{"formula": "orthorhombic NSc2Zn", "sg": "Cmcm", "case": "B interstitial", "xc": "r2SCAN", "binding energy (BE) of one additional B atom [eV]": -0.36, "relaxation volume of one B interstitial [Å^3]": 7.4, "B-induced change in net cell magnetic moment (one atom added) [μ_B]": 0.00}
{"formula": "monoclinic Hf5N5O2", "sg": "C2/m", "case": "B interstitial", "xc": "r2SCAN", "binding energy (BE) of one additional B atom [eV]": -1.32, "relaxation volume of one B interstitial [Å^3]": 3.0, "B-induced change in net cell magnetic moment (one atom added) [μ_B]": 0.00}
{"formula": "monoclinic Ba6Fe4La2O15", "sg": "Cc", "case": "B interstitial", "xc": "r2SCAN+U", "binding energy (BE) of one additional B atom [eV]": 0.72, "relaxation volume of one B interstitial [Å^3]": 25.8, "B-induced change in net cell magnetic moment (one atom added) [μ_B]": 1}
{"formula": "orthorhombic BaNiO2", "sg": "Cmcm", "case": "B interstitial", "xc": "r2SCAN+U", "binding energy (BE) of one additional B atom [eV]": 0.46, "relaxation volume of one B interstitial [Å^3]": 16.3, "B-induced change in net cell magnetic moment (one atom added) [μ_B]": 3}
{"formula": "Ir2Ge5", "sg": "C2/c", "case": "interstitial B", "xc": "r2SCAN", "binding energy (BE) of one additional B atom [eV]": -1.34, "relaxation volume of one B interstitial [Å^3]": 10.4, "B-induced change in net cell magnetic moment (one atom added) [μ_B]": 0.00}
{"formula": "tetragonal Pr4Sn15Sr", "sg": "P4/mmm", "case": "B interstitial", "xc": "r2SCAN", "remark": "4f moments left out", "binding energy (BE) of one additional B atom [eV]": -1.78, "relaxation volume of one B interstitial [Å^3]": 12.0, "B-induced change in net cell magnetic moment (one atom added) [μ_B]": 0.00}
{"formula": "α-pentatantalum trisilicide", "sg": "I4/mcm", "case": "B interstitial", "xc": "r2SCAN", "binding energy (BE) of one additional B atom [eV]": -1.76, "relaxation volume of one B interstitial [Å^3]": 7.7, "B-induced change in net cell magnetic moment (one atom added) [μ_B]": 0.00}
{"formula": "hexagonal B3Ni7", "sg": "P63mc", "case": "B self-interstitial", "xc": "r2SCAN", "binding energy (BE) of one additional B atom [eV]": -0.88, "relaxation volume of one B interstitial [Å^3]": 7.3, "B-induced change in net cell magnetic moment (one atom added) [μ_B]": 0.00}
{"formula": "orthorhombic OPbZr3", "sg": "Cmcm", "case": "B interstitial", "xc": "r2SCAN", "remark": "with one O atom pushed out of its site, with the framework broken", "binding energy (BE) of one additional B atom [eV]": 1.50}
{"formula": "monoclinic Al3N4Y", "sg": "Cm", "case": "B interstitial", "xc": "r2SCAN", "remark": "with the framework broken", "binding energy (BE) of one additional B atom [eV]": -2.30}
{"formula": "C40 niobium disilicide", "case": "B interstitial", "xc": "r2SCAN", "binding energy (BE) of one additional B atom [eV]": -1.03, "relaxation volume of one B interstitial [Å^3]": 4.8, "B-induced change in net cell magnetic moment (one atom added) [μ_B]": 0.00}
{"formula": "tetragonal Si2Sm2Tm", "sg": "P4/mbm", "case": "B interstitial", "xc": "r2SCAN", "remark": "4f moments left out", "binding energy (BE) of one additional B atom [eV]": -0.43, "relaxation volume of one B interstitial [Å^3]": 10.0, "B-induced change in net cell magnetic moment (one atom added) [μ_B]": -2.44}
{"formula": "rhombohedral Hf3N", "sg": "R-3c", "case": "B interstitial", "xc": "r2SCAN", "binding energy (BE) of one additional B atom [eV]": 0.60, "relaxation volume of one B interstitial [Å^3]": 6.3, "B-induced change in net cell magnetic moment (one atom added) [μ_B]": 0.00}
{"formula": "orthorhombic Au2In4La", "sg": "Pnma", "case": "B interstitial", "xc": "r2SCAN", "binding energy (BE) of one additional B atom [eV]": -2.36, "relaxation volume of one B interstitial [Å^3]": 14.0, "B-induced change in net cell magnetic moment (one atom added) [μ_B]": 0.00}
{"formula": "monoclinic C2CsN5", "sg": "C2/c", "case": "B interstitial", "xc": "r2SCAN", "remark": "with the framework broken", "binding energy (BE) of one additional B atom [eV]": -0.87}
{"formula": "HfTa2C2", "sg": "Immm", "case": "interstitial B", "xc": "r2SCAN", "binding energy (BE) of one additional B atom [eV]": 1.23, "relaxation volume of one B interstitial [Å^3]": 1.6, "B-induced change in net cell magnetic moment (one atom added) [μ_B]": 0.00}